Calculated properties

Q: What does HISS give for interstitial H near the SiO2/Si(110) interface (5.2 Å into the amorphous SiO2 from interface 2, bonded to 1 O at charge +1, bonded to 1 Si at charge -1) (remark: one site in one model; a metastable level in HSE06; a lower state of another sort isn't counted; the same calculation in HSE06 missed its lab check)?
A: The Fermi energy relative to the Si VBM at which charge states 0 and -1 are equally stable is 0.96 eV.

Q: What does r²SCAN give for a near-interface dangling-bond defect on a Si atom bonded to two other Si atoms and one O, in La-doped HfO2/SiO2 on (001) silicon (0.4 Å into the Si from interface 4, the lower (001) face of Si against SiO2) (remark: one site in one model; one charge is only metastable; the same calculation in HSE06 failed its lab check)?
A: The Fermi energy relative to the Si VBM at which charge states +1 and 0 are equally stable is -0.01 eV and the Fermi energy relative to the Si VBM at which charge states 0 and -1 are equally stable is 0.89 eV.

Task: estimate the r²SCAN result for an N dangling bond (backed by two Si) near the interface of Si3N4 on Si(001) (0.6 Å into the amorphous Si3N4 from interface 2) (remark: one site in one model; one charge is only metastable; the glass itself may hold the carrier; the same calculation in HSE06 missed its lab check).
Answer: Fermi energy relative to the Si VBM at which charge states +1 and -1 are equally stable -0.64 eV

Q: What does TASK give for near-interface O vacancy in Si2N2O/Si(001) (1.8 Å into the amorphous Si2N2O from interface 2, at a site bonded to 2 Si) (remark: one site in one model; one charge is only metastable; a lower state of another sort isn't counted; the same calculation in HSE06 missed its lab check)?
A: The Fermi energy relative to the Si VBM at which charge states +2 and +1 are equally stable is -0.36 eV.

Task: estimate the TASK result for interstitial H near the Si4O5N2/Si(001) interface (2.5 Å into the Si from interface 2, bonded to 2 Si at charge +1, bonded to 1 Si at charge -1) (remark: one site in one model; its depth differs with its charge; the same calculation in HSE06 missed its lab check).
Answer: Fermi energy relative to the Si VBM at which charge states +1 and -1 are equally stable 0.44 eV

Task: estimate the TASK result for near-interface O vacancy in Al2O3/Si(001) (6.7 Å into the amorphous Al2O3 from interface 1, the upper (001) face of Si against Al2O3, at a site bonded to 3 Al) (remark: one site in one model; a metastable level in HSE06; includes a wider rearrangement of the stack; not converged with the cell's size; a lower structure may be missing; the same calculation in HSE06 missed its lab check).
Answer: Fermi energy relative to the Si VBM at which charge states +2 and +1 are equally stable 0.40 eV

Task: estimate the r²SCAN result for an O vacancy near the interface of Hf0.5Zr0.5O2/SiO2 on Si(001) (2.8 Å into the amorphous Hf0.5Zr0.5O2 from interface 3, the second interface of SiO2 with Hf0.5Zr0.5O2, at a site bonded to 1 Hf + 3 Zr) (remark: one site in one model; a metastable level in HSE06; the defect moves or rebonds away from this site; a lower structure may be missing; the same calculation in HSE06 missed its lab check).
Answer: Fermi energy relative to the Si VBM at which charge states +2 and +1 are equally stable 0.72 eV

Task: estimate the HISS result for the Si3≡Si• center with its central Si replaced by N near the interface between HfO2 and Si(001) (0.7 Å into the Si from interface 2, the lower (001) face of Si against HfO2) (remark: one site in one model; a metastable level in HSE06; its depth differs with its charge; the same calculation in HSE06 missed its lab check).
Answer: Fermi energy relative to the Si VBM at which charge states -1 and -2 are equally stable 1.20 eV